Computed values

When orthorhombic Zn5Sr6 (Immm, no. 71) is calculated with r2SCAN meta-GGA, the volume dependence of the magnetic moment, ∂ln m/∂ln V is 3.24 and the bulk modulus is 24.1 GPa. We ran r2SCAN meta-GGA on CrMn2GaC (P4/mmm) and found that its volume dependence of the magnetic moment, ∂ln m/∂ln V is 0.92 and its bulk modulus is 144 GPa.